Calculated properties

## diamond cubic silicon, Se_Si-V_Si complex, charge +1, spin 1/2, about Cs symmetry, nucleus: Si with 3 Si at 2.36 to 2.48 Å, 3.68 Å from the atom with the most spin, mean of 2 alike
PBEsol on HSE06 geometries results
remark: the isotropic part lacks core polarization
isotropic ²⁹Si hyperfine coupling a: -41.0 MHz
axial ²⁹Si hyperfine coupling b (A∥ = a + 2b): -2.72 MHz